* interstitial Fe in amorphous SiO2, charge +1, mean over cells: DFT (r2SCAN) (remark: a learned potential made the glass) Bader atomic charge of Fe at the TS of the hop 0.87 e, total magnetic moment at the transition state of migration 3 μ_B, Fe nearest-neighbor distance at the top of the migration barrier 2.15 Å, E_strain(TS) of the amorphous host, migration 0.54 eV
* the aqueous equilibrium [Ce(SO4)(H2O)7]⁺ + SO4²⁻ ⇌ [Ce(SO4)2(H2O)6]⁻ + H2O, ligand, in any protonation state: sulfate: LC-ωPBE-D3(BJ)/SMD//B3LYP-D4 with no outer waters (remark: the same calculation in ωB97M-V/SMD missed its lab check; the method's mean absolute error on like measurements is 8.8 log units) log10 K_assoc at T = 25 °C 8.1
* SiF2N(CH3)2(ads) → N(CH3)2(ads) + SiF2(ads) on PtSi(011) with Si termination, axes b < a < c: rev-vdW-DF2 (remark: this method missed its lab check) energy barrier for the surface reaction from the adsorbed initial state 0.66 eV
* the reaction HBr* → Br* + H* on N-terminated ε-TaN(10-11): harmonic transition-state theory on r2SCAN+rVV10//rev-vdW-DF2 (remark: the same calculation in rev-vdW-DF2 missed its lab check on barriers; the saddle is mainly another motion than the bond's breaking) log10 of the forward rate constant in s⁻¹ at 200 °C 11.8, log10 of the forward rate constant in s⁻¹ at 300 °C 12.0, log10 of the forward rate constant in s⁻¹ at 400 °C 12.1, log10 of the reverse rate coefficient in s⁻¹ per surface site at 300 °C, for unit coverages of the reacting species -12.9, log10 of the reactive sticking coefficient at 300 °C 0.0
* MgO (No. 225), vacant O lattice site, neutral, 1e20 defects/cm³: HSE06 (partly with r2SCAN force constants) + T-matrix and Boltzmann transport (remark: the same calculation in r2SCAN missed its lab check; the change in the bonds probably reaches beyond the atoms calculated; a lower structure may have been missed; this charge state may not be the stable one) lattice thermal conductivity at 300 K with a boundary scattering length of 20 nm 18.6 W/(m·K), lattice thermal conductivity at 300 K with a boundary scattering length of 100 nm 30.5 W/(m·K), lattice thermal conductivity at 300 K with a boundary scattering length of 1000 nm 41.8 W/(m·K)
* the gas-phase reaction InEt → In + Et: PBE0-D3(BJ) (remark: not checked against measurements; spin-orbit coupling is treated only roughly) enthalpy of bond dissociation at 298 K 181.7 kJ mol⁻¹, molar reaction entropy Δ_rS_m at 298 K and 1 bar 123 J/(mol K)
* the reaction chain-C6* → CCCCC* + C* on Ir(111), chain-C6: a chain of bare carbon atoms: optB88-vdW//rev-vdW-DF2 (remark: the same calculation in rev-vdW-DF2 missed its lab check) energy barrier for the surface reaction from the adsorbed initial state 1.51 eV
* the reaction SiH3I* → SiH3* + I* on Si/Ti-terminated Ti5Si3(0001): optB88-vdW//rev-vdW-DF2 (remark: the same calculation in rev-vdW-DF2 missed its lab check; the program warned about an electronic state; it probably has a faster way to split) apparent activation barrier, referenced to the gas-phase reactant -2.37 eV